First-principles data

Formula; Space group; Case; Method; Remark; Highest Γ-point phonon frequency [1/cm]
bromoform (CHBr3); No. 173; at 3 GPa; rVV10; without LO-TO splitting; 3084
Al2Ga3P4As; R3m; -; PET-OMAD-S (machine-learned potential); without LO-TO splitting; 444
V6MoRu; No. 123; -; SevenNet-0 (machine-learned potential); without LO-TO splitting; 242
Cs5AgAs2; No. 166; -; r²SCAN; without LO-TO splitting; 201
Rh4NiSi2; No. 166; -; HSE06; without LO-TO splitting; 331
Mn2Co4SiGe; No. 123; -; MACE-MPA-0 (machine-learned potential); without LO-TO splitting; 324
SrTlO6I; P312; -; PBEsol; without LO-TO splitting; 674
tetragonal LiYO2; No. 141; -; MACE-MPA-0 (machine-learned potential); without LO-TO splitting; 473
Sc4RhAu2Ga; No. 166; -; HSE06; without LO-TO splitting; 240
beta-USi2; P6/mmm; +2% biaxial strain in the (10-10) plane; r²SCAN; without LO-TO splitting; 426
V6SnSb; Pm-3; -; PBEsol; without LO-TO splitting; 273
AuAlTe2; No. 122; -; r²SCAN; without LO-TO splitting; 312
OsN3O3Br; No. 186; -; rVV10; without LO-TO splitting; 1764
NaNi2In2; No. 12; -; PBEsol; without LO-TO splitting; 283
Ba3IrO6; No. 225; -; MACE-MPA-0 (machine-learned potential); without LO-TO splitting; 725
In4BN2As3; No. 160; -; PET-OMAD-S (machine-learned potential); without LO-TO splitting; 947